RPBE on rescaled r2SCAN geometries run on Al (Fm-3m), free-standing 2.99 nm thick (100) film, 15 atomic layers, 300 K, current along [011] (remark: not checked against measurements) finished: Sharvin conductance per width GSh/W at a Fermi-level offset of -0.2 eV = 50.8 G₀/nm, Sharvin conductance per width GSh/W at a Fermi-level offset of -0.1 eV = 51.4 G₀/nm, Sharvin conductance per width GSh/W at a Fermi-level offset of +0.1 eV = 53.1 G₀/nm, Sharvin conductance per width GSh/W at a Fermi-level offset of +0.2 eV = 54.1 G₀/nm
RPBE//rev-vdW-DF2 run on reaction Ti(cyclo[CCHCHCHCHCH])* → Ti* + cyclo[CCHCHCHCHCH]* on Si-terminated C54-TiSi2(111) (remark: this method puts whole depositions too far uphill) finished: reaction energy for separately adsorbed reactants and products = 0.85 eV
B3LYP-D4/C-PCM with no outer waters run on C6H7O7⁻ anion in water, singlet, protonated at alcohol O and carboxyl O ×2; ligand, in any protonation state: citrate finished: oxygen–hydrogen bond length for the most positive hydrogen = 0.977 angstrom, zero-point energy (ZPE) = 366.3 kJ/mol
rev-vdW-DF2 run on in-layer N interstitial defect in free-standing ML 2H-MoSe2 (remark: the same atoms are lower as another defect; not checked against measurements) finished: binding energy of the free neutral atom to the sheet (positive if bound) = 2.44 eV